Computed values

formula; symmetry; case; functional; magnetic moment [μB per atom]
erbium iridium silicide ErIrSi3; #107; -; MGGAC; 0.53
Ti2FePtCo2Al2; P-4m2; -; MS-B86bl; 0.25
silver rhenium fluoride Ag2ReF6; #164; -; HSE06; 0.33
tungsten cobalt nickel germanide WCoNi2Ge2; #99; fixed WPdNi2Ge2 cell; PBEsol; 0.24
copper platinum fluoride CuPtF6; #163; -; r2SCAN; 0.12
Fe9Al8In4; P1; +0.75% biaxial strain in the (100) plane; r2SCAN; 0.91
plutonium germanide Pu3Ge; #99; -; HSE06; 0.00
Fe5CoAl2 intermetallic; #55; -; r2SCAN; 1.78